{"formula": "amorphous In-Ga-Zn-O (In:Ga:Zn = 3:1:1)", "case": "O atom (of a hydroxyl; neighbours Zn at 1.99 Å (which has 4 O), In at 2.13 Å (5 O), Zn at 2.41 Å (5 O); H at 1.000 Å; 1.0 Å from the defect) at interstitial H (charge +1; as a hydroxyl; nearest metals Zn at 2.4 Å, Zn at 2.4 Å, In at 2.6 Å, Zn at 2.8 Å and Zn at 2.9 Å)", "xc": "LAK ΔSCF on r2SCAN geometries", "remark": "a learned potential made the glass; without the cell's charged background, about 0.2 eV higher per unit of positive charge", "ΔEB(O 1s) with respect to the pristine-film O average [eV]": 1.44}
{"formula": "a-Al2O3", "case": "one H2O molecule", "xc": "transition-state theory on PBE0-D3(BJ) on r2SCAN+rVV10 geometries", "remark": "not checked against measurements; a learned potential made the glass; for the intact gas, which may also react with the glass; may be too low, as a cell with no path isn't counted; uncertain by an order of magnitude or more; a real film may be far more permeable; in some cells the gas reacts beyond the saddle, or a lower path may be missing", "log10 of the permeability in mol/(m s Pa) (dilute gas, 200 °C, median from one cell)": -39.1, "log10 of the permeability in mol/(m s Pa) (dilute gas, 400 °C, median from one cell)": -32.3}
{"formula": "gaseous WOCl4", "xc": "PBE0-D3(BJ)", "molecular dipole moment [D]": 0.58, "HOMO level [eV]": -8.94, "computed HOMO-LUMO energy gap [eV]": 4.01, "ZPE [kJ/mol]": 23.2, "entropy at 298 K and standard pressure [J/(mol K)]": 383, "harmonic vibrational frequency of the most intense IR band [cm⁻¹]": 391}
{"formula": "F_i in a stack of amorphous SiO2 between Mo(110) electrodes at 1.8 excess O per square nanometre", "case": "1.7 Å from the electrode's outer plane at interface 1, 8.9×10¹³ per cm²", "xc": "LAK", "remark": "one site in one model; includes a wider rearrangement of the stack; not checked against measurements", "E_f at the electrode's EF (F2 molecule reference) [eV]": -4.44}
{"formula": "wurtzite GaN with Sc on 33.3% of the cation sites", "case": "(0001) film at -3% biaxial strain, one quasi-random Ga32Sc16N48 cell", "xc": "r2SCAN+rVV10", "average Z*_Born(Ga) for directions perpendicular to c [e]": 2.67, "mean BEC of Ga along c [e]": 2.80, "average Z*_Born(Sc) for directions perpendicular to c [e]": 3.08, "mean BEC of Sc along c [e]": 3.18, "average Z*_Born(N) for directions perpendicular to c [e]": -2.81, "mean BEC of N along c [e]": -2.92}
{"formula": "C2H6 adsorbed on Ni-terminated δ-Ni2Si(100) (axes b < a < c)", "xc": "rev-vdW-DF2", "remark": "this method missed its lab check", "Ead (negative = bound) [eV]": -0.38, "formation energy w.r.t. CH4(g) + H2(g) [eV]": 0.34}
{"formula": "clean (110) surface of tungsten", "case": "hexamethyldisilazane adsorbed, 1.13 nm² cell", "xc": "r2SCAN+rVV10", "dipole moment change per cell upon adsorption (positive end outward = positive) [e Å]": 0.94, "adsorption-induced work function change [eV]": -1.51, "zero-point vibrational energy correction to E_ads [eV]": -0.02, "entropy of adsorption in the harmonic approximation at 250 °C and 1 bar [J/(mol K)]": -220}
{"formula": "fcc Cu(111) with 7.9 O atoms per nm², deposited at random and annealed", "case": "mean of 2 samples, 89 Å² surface cell", "xc": "r2SCAN", "remark": "not checked against measurements", "share of surface-reflected electrons that conserve k∥": 0.36, "fraction of electrons undergoing interband reflection": 0.00}